| crystal | symmetry | system | method | result | expt. |
|---|---|---|---|---|---|
| rock-salt YSb | Fm-3m, No. 225 | (110)-oriented surface, slab thickness = 8.7 Å | PBEsol | E<sub>vac</sub> − E<sub>F</sub> 3.94 eV | - |
| orthorhombic Ta<sub>3</sub>B<sub>4</sub> | Immm, No. 71 | (010)-oriented surface, slab thickness = 4.9 Å | PBE | E<sub>vac</sub> − E<sub>F</sub> 4.55 eV | - |
| monoclinic ordered GeS<sub>0.5</sub>Se<sub>1.5</sub> | C2, No. 5 | Se-site As (As<sub>Se</sub>) (site 1 of 2), doped with 4.17% arsenic | PBE | net μ<sub>spin</sub> per cell 1 Bohr magnetons; maximum local spin moment 0.330 Bohr magnetons | - |
| wurtzite GaP | P63mc | (11-20) surface, 9.7 Å film | PBEsol+D3(BJ) | IP 5.46 eV | GaP (F-43m): ionisation energy = 6.05 eV |